Calculated properties

At the HSE06 on r2SCAN geometries level, a Ga atom (bonded to 5 O; to 4 O without the defect; 3.71 Å from the defect) at an O vacancy (charge +2; the missing O was bonded to 2 In, 1 Ga and 1 Zn; nearest metals In at 2.3 Å, Zn at 2.3 Å, In at 2.9 Å, Ga at 2.9 Å and Ga at 3.4 Å) in amorphous In-Ga-Zn oxide (In:Ga:Zn = 2:3:1) (remark: such values missed their lab check; a learned potential made the glass) shows a quadrupole interaction constant C_Q of the ⁷¹Ga nucleus of 8.5 MHz. According to LAK on r2SCAN geometries, a Ga atom (neighbours O at 1.81, 1.82 and 1.84 Å; H at 1.59 Å; nearest metal Ga at 3.04 Å; 1.59 Å from the defect) at an O vacancy holding two H (charge 0; as two H on metals; the missing O was bonded to 3 Ga; nearest metals Ga at 1.7 Å, Ga at 1.9 Å, Ga at 2.0 Å, Ga at 3.2 Å and Zn at 3.2 Å) in amorphous Ga-Zn mixed oxide with a molar Ga-to-Zn ratio of 5:1 (remark: such values missed their lab check; a learned potential made the glass; includes a lasting rearrangement of the glass) has a quadrupole interaction constant C_Q of the ⁷¹Ga nucleus of 13.0 MHz and a quadrupolar asymmetry of 0.79.